compound; system; theory; remark; signed vertical distance of O above the clean slab's top atoms [Å]; nearest O–Ir separation [Å]; Bader charge of the oxygen atom [e]
subsurface interstitial O under the Ir(100) surface; 1.7 O atoms/nm², most stable site 2.15 to 4.3 Å deep; rev-vdW-DF2; the real surface reconstructs, unlike this one; -2.71; 1.96; -0.85